InAlO3 in Pnma, (100) surface, 7.9 Å film / TASK / E_vac − E_CBM 3.5 eV
HfSSe in Cm, no. 8, free-standing 2D crystal, 1 layer thick / HSE06+D3 / E_vac − E_CBM 4.9 eV
In₂GaAs₃ in C222₁, no. 20, (1 1 0) slab, 11.3 Å thin film / HSE06 / E_vac − E_CBM 3.7 eV
Ga₄AlN₂P₃ in R3m, no. 160, (112̄0) slab, 5.4 Å thin film / HSE12s (remark: doubtful: this k-mesh is coarse for a metal) / E_vac − E_CBM 4.3 eV
Hf₂ZrSnS₈ in Pm, no. 6, free-standing 2D crystal, thickness of 2 layers / vdW-DF-C09 / E_vac − E_CBM 5.8 eV
elpasolite K₂NaCrF₆, (1 1 0) slab, 5.8 Å thin film / HSE06 / E_vac − E_CBM 1.6 eV
CdHgZn₃Te₅ in R3m, no. 160, (112̄0) slab, 8.8 Å thin film / r²SCAN+D4 / E_vac − E_CBM 3.7 eV
KHS in R3m, (11-20) surface, 12.3 Å film / HISS / E_vac − E_CBM 1.3 eV
InGa₃P₃As in R3m, no. 160, (112̄0) slab, 7.9 Å thin film / PBEsol / E_vac − E_CBM 4.1 eV
vanadium nitride in I4₁md, no. 109, (1 1 0) slab, 4.7 Å thin film / HSE06 / E_vac − E_CBM 2.7 eV
strontium orthosilicate in Fddd, no. 70, (0 1 0) slab, 10.2 Å thin film / PBEsol / E_vac − E_CBM 2.2 eV
Hf₂Zr₂SnS₁₀ in C2/m, no. 12, free-standing 2D crystal, thickness of 2 layers / r2SCAN / E_vac − E_CBM 5.6 eV
NpSeO5, sheet / SOGGA / E_vac − E_CBM 5.4 eV
hexagonal potassium bismuthide in P6₃/mmc, no. 194, (0001) slab, 10.9 Å thin film / HSE06 / E_vac − E_CBM 1.9 eV
YAgSe₂ in P3̄m1, no. 164, (112̄0) slab, 12.1 Å thin film / MS-PBEl / E_vac − E_CBM 3.5 eV
titanium dibromide in C2/m, no. 12, free-standing 2D crystal, thickness of 2 layers / HSE06+D3 / E_vac − E_CBM 4.1 eV
PbF₃, (001) slab, ~9 Å thick, outermost F replaced by Cl / HSE06 / E_vac − E_CBM 5.2 eV
SrGa₂Si₂ in P3̄m1, no. 164, (112̄0) slab, 4.2 Å thin film / sX-LDA (remark: doubtful: this k-mesh is coarse for a metal) / E_vac − E_CBM 3.5 eV
rhenium ditelluride, Va(Te)[0] (site 3 of 4) in a sheet, 36-atom supercell / HSE06 / E_vac − E_CBM 3.7 eV
LiBa₂CuP₂ in P6̄m2, no. 187, (112̄0) slab, 4.3 Å thin film / WC / E_vac − E_CBM 0.8 eV
HfZrN₂O in I4mm, no. 107, (1 0 0) slab, 8.0 Å thin film / r²SCAN+SOC / E_vac − E_CBM 2.2 eV
Sc₃BiS₆ in P2₁/m, no. 11, (0 1 0) slab, 5.6 Å thin film / r2SCAN / E_vac − E_CBM 4.4 eV
OsTlO₃ in R3̄, no. 148, (101̄1) slab, 9.0 Å thin film / HSE06 / E_vac − E_CBM 3.6 eV
MgCdSSe in Pmn2₁, no. 31, (1 0 0) slab, 10.4 Å thin film / r2SCAN / E_vac − E_CBM 3.6 eV